Computed values

rev-vdW-DF2//r2SCAN+rVV10 run on amorphous HfO2 with 6.7 F per nm², reaction HfCl* + F* + HCl(g) → HfCl2* + HF(g) at a top Hf atom (originally bonded to 5 F and 1 O), 1.19 nm² cell (remark: not checked against measurements; a state may be metastable; one patch of a glass that a learned potential made; the surface is metastable, as it has a lower form) finished: reaction energy of the ligand's uptake = 0.26 eV
RPBE//r2SCAN+rVV10 run on a-Al2O3 surface, F surface density 7.2 nm⁻², reaction AlH2* + F* + H2(g) → AlH3* + HF(g) at a top Al atom (originally bonded to 2 O and 2 F), 1.11 nm² cell (remark: not checked against measurements; a state may be metastable; one patch of a glass that a learned potential made; the surface is metastable, as it has a lower form) finished: reaction energy of the ligand's uptake = 2.04 eV